First-principles data

Within HISS, the (11$\bar{2}$0) facet of MgLa$_2$VO$_6$ (space group R$\bar{3}$) (8.3 Å film) (remark: doubtful: this k-mesh is coarse for a metal) is found to have an ionisation energy of 6.52 eV.

A zinc-on-aluminum substitution in Sr$_3$Ga$_2$Al$_2$ (space group C2/m) (1 in 8) was studied in r²SCAN+rVV10, where its substitutional energy equals 0.19 eV.

A neutral palladium-site vacancy (site 3 of 4) in Pd$_{13}$Tl$_9$ (space group P$\bar{3}$m1) (44-atom cell) was studied in GGA-PBEsol, where its density of states within about 0.4 eV of the Fermi energy equals 0.383 states/eV per atom.

Within r²SCAN, the (110) facet of ordered Hf$_{0.5}$Zr$_{0.5}$Ga (space group I4$_1$md) (6.8 Å film) is found to have a calculated bandgap energy of 0.00 eV.

CaRhGa$_3$ (space group I4mm) was studied in HSE06, where its calculated bandgap energy equals 0.00 eV.

Within LDA, a zinc-on-aluminum substitution in BaCaCuAl (space group R3m) (1 in 7) (remark: doubtful: it includes the strain energy of another functional's geometry) is found to have a substitutional energy of 0.25 eV.

Within HSE06, MgCdZn$_2$Se$_4$ (space group Cm) is found to have a length of lattice vector a of 7.180 angstrom, a b of 4.145 angstrom, a lattice constant c of 13.83 angstrom, a density of 4.779 g/cm³, an average distance from each atom to its closest neighbor of 2.505 angstrom and an average bond length from Se to its 4 closest atoms of 2.545 angstrom.

The (10$\bar{1}$0) facet of CeNiZn (space group P$\bar{6}$2m) (17.8 Å film) was studied in GGA-PBEsol, where its calculated bandgap energy equals 0.00 eV.

A (110)-oriented slab of AuAg$_8$ (about 12 Å thick ({100} on the underlying cubic axes), with In for the outermost Ag) was studied in vdW-DF2, where its calculated bandgap energy equals 0.00 eV.

Mo$_2$ReSSe$_5$ (space group Cm) was studied in HSE06+D3(BJ), where its calculated bandgap energy equals 0.00 eV.

BaSrBi4O8 (space group Cm) was studied in r²SCAN+D3(BJ), where its enthalpy of mixing ΔH$_{mix}$ from the C2/m end members SrBi$_2$O$_4$ and BaBi$_2$O$_4$ equals 3.879 meV per atom.

A platinum-on-silicon substitution (6-fold site) in benitoite-type BaSi$_4$O$_9$ (1 in 8) was studied in HSE06, where its calculated largest energy gap near the Fermi level equals 5.027 eV and its calculated HOMO-LUMO gap equals 5.027 eV.